First-principles data

Li2In (space group I4/mmm) by AM05 -> density of states within about 0.2 eV of the Fermi level 0.264 states/eV per atom, mean Fermi velocity 9.918 10⁵ m/s
ordered In0.75Al0.25Bi (space group R3m), using the In3AlSb4 cell parameters by HSE06 -> density of states within about 0.2 eV of the Fermi level 0.025 states/eV per atom
Hf2Se3Te (space group P3m1) by optB88-vdW -> density of states within about 0.2 eV of the Fermi level 0.190 states/eV per atom
Ta3Mo3Sb2 (space group R32) by r²SCAN -> density of states within about 0.2 eV of the Fermi level 0.493 states/eV per atom
CaLiBi (space group I4/mmm) by TPSS -> density of states within about 0.2 eV of the Fermi level 0.314 states/eV per atom
ordered In0.6Ga0.4Sb (space group R3m) by PBEsol -> density of states within about 0.2 eV of the Fermi level 0.045 states/eV per atom, shear modulus (Hill average) 23.11 GPa, Young's modulus (Hill average) 59.28 GPa, elastic constant C11 78.81 GPa, elastic constant C12 29.94 GPa, elastic constant C13 25.89 GPa
MoMgZn2 (space group P4/mmm), on the lattice of MoAgZn2 by LDA -> density of states within about 0.2 eV of the Fermi level 0.468 states/eV per atom, mean Fermi velocity 5.791 10⁵ m/s
Ti4AuIn3 (space group P4/mmm), using the Zr4AuIn3 cell parameters by LDA -> density of states within about 0.2 eV of the Fermi level 1.120 states/eV per atom
Ti2PdAu3 (space group P4mm), on the lattice of Zr2PdAu3 by OFR2 -> density of states within about 0.2 eV of the Fermi level 0.613 states/eV per atom
AlB3P4 (space group R3m) by LDA -> density of states within about 0.2 eV of the Fermi level 0.123 states/eV per atom
TiPdNiSn (space group F-43m) by M06-SX -> density of states within about 0.2 eV of the Fermi level 0.304 states/eV per atom, mean Fermi velocity 6.619 10⁵ m/s
Zr3FeO (space group Pm-3m) by r²SCAN (remark: not the ground state) -> density of states within about 0.2 eV of the Fermi level 0.789 states/eV per atom, spin polarisation near the Fermi level -26.84 %, largest spin moment on one atom 3.107 μB